DFT results

KCaCO3F (P-6m2), (11-20) surface, 10.3 Å film by PBE -> E$_{surf}$ 0.41 J/m^2
HfN (10$\bar{1}$0) (#194), slab thickness = 10.8 Å by PBE (remark: doubtful: it includes the strain energy of another functional's geometry) -> E$_{surf}$ 2.21 J/m^2
MoFeAl6 (C2/m), (010) surface, 3.6 Å film by SevenNet-l3i5 (machine-learned potential) -> E$_{surf}$ 1.54 J/m^2
WIrO$_4$ (100) (#65), slab thickness = 9.8 Å by PBEsol -> E$_{surf}$ 1.90 J/m^2
zincblende GaN (110) (#216), slab thickness = 11.3 Å by PBEsol -> E$_{surf}$ 1.94 J/m^2
Ru$_2$CoPtAl$_4$ (110) (#123), slab thickness = 4.2 Å by PBEsol -> E$_{surf}$ 2.34 J/m^2
wolframite-type ScTaO$_4$ (001), slab thickness = 10.3 Å by LDA (remark: doubtful: it includes the strain energy of another functional's geometry) -> E$_{surf}$ 1.63 J/m^2
WMo$_2$Si$_6$ (001) (#21), slab thickness = 13.2 Å by revPBE (remark: doubtful: it includes the strain energy of another functional's geometry) -> E$_{surf}$ 1.88 J/m^2
Fe$_2$Pt$_3$Ni (001) (#10), slab thickness = 19.8 Å by WC (remark: doubtful: it includes the strain energy of another functional's geometry) -> E$_{surf}$ 2.13 J/m^2
CuPt-ordered GaP$_{0.5}$As$_{0.5}$ (11$\bar{2}$0), slab thickness = 4.0 Å by PBEsol+D3 -> E$_{surf}$ 0.77 J/m^2
PbSn4Se5 (I4/mmm), (100) surface, 4.2 Å film by PBE (remark: doubtful: it includes the strain energy of another functional's geometry) -> E$_{surf}$ 0.14 J/m^2
HfZrO4 (Cmmm), (100) surface, 13.7 Å film by PBEsol -> E$_{surf}$ 1.03 J/m^2
TiNb$_3$C$_2$N$_2$ (11$\bar{2}$0) (#187), slab thickness = 6.1 Å by r2SCAN -> E$_{surf}$ 2.94 J/m^2
LiSn (110) (#10), slab thickness = 10.8 Å by PBE -> E$_{surf}$ 0.43 J/m^2
HfZrZn (110) (#107), slab thickness = 6.8 Å by PBEsol -> E$_{surf}$ 1.87 J/m^2
CsC$_8$ (10$\bar{1}$0) (#191), slab thickness = 17.2 Å by PW91 (remark: doubtful: it includes the strain energy of another functional's geometry) -> E$_{surf}$ 2.27 J/m^2
hexagonal WO$_3$ (11$\bar{2}$0) (#191), slab thickness = 8.7 Å by PET-OMAD-S (machine-learned potential) -> E$_{surf}$ 1.25 J/m^2
Ti$_2$N$_2$O (010) (#36), slab thickness = 6.0 Å by MACE-MPA-0+D3(BJ) (machine-learned potential) -> E$_{surf}$ 1.50 J/m^2
ordered Sc$_{0.8}$Al$_{0.2}$N (110) (#139), slab thickness = 4.5 Å by PBE -> E$_{surf}$ 1.07 J/m^2
InGa$_5$As$_6$ (10$\bar{1}$0) (#157), slab thickness = 6.1 Å by PBEsol -> E$_{surf}$ 0.61 J/m^2
Pb$_4$SnTe$_5$ (11$\bar{2}$0) (#166), slab thickness = 9.1 Å by r2SCAN -> E$_{surf}$ 0.26 J/m^2
ordered CdSe$_{0.25}$Te$_{0.75}$ (010) (#8), slab thickness = 4.6 Å by MACE-MPA-0 (machine-learned potential) -> E$_{surf}$ 0.14 J/m^2
NiAl$_3$ (11$\bar{2}$0) (#166), slab thickness = 8.6 Å by PBE -> E$_{surf}$ 1.25 J/m^2
ordered Ga$_{0.6}$Al$_{0.4}$P (11$\bar{2}$0) (#160), slab thickness = 5.8 Å by PBE -> E$_{surf}$ 0.85 J/m^2
NbSiC2 (P63mc), (10-10) surface, 5.5 Å film by PBEsol (remark: doubtful: it includes the strain energy of another functional's geometry) -> E$_{surf}$ 1.88 J/m^2
MoFeP (100) (#62), slab thickness = 11.7 Å by PET-OMat-S (machine-learned potential) -> E$_{surf}$ 2.94 J/m^2
fluorite-type Al$_2$Cu (110) (#225), slab thickness = 10.1 Å by SevenNet-l3i5 (machine-learned potential) -> E$_{surf}$ 1.21 J/m^2
ordered Ga$_{0.25}$Al$_{0.75}$N (010) (#8), slab thickness = 4.7 Å by PBE (remark: doubtful: it includes the strain energy of another functional's geometry) -> E$_{surf}$ 2.20 J/m^2
BaCu$_2$Ga (11$\bar{2}$0) (#166), slab thickness = 6.5 Å by PBE -> E$_{surf}$ 0.74 J/m^2
pyrite-type IrTe$_2$ (001), slab thickness = 9.8 Å by PBE -> E$_{surf}$ 0.40 J/m^2
Ir (110), slab thickness = 6.8 Å by MEAM (force field) -> E$_{surf}$ 3.06 J/m^2
C54 TiGe2 (Fddd), (010) surface, 10.7 Å film by PBE (remark: doubtful: it includes the strain energy of another functional's geometry) -> E$_{surf}$ 1.27 J/m^2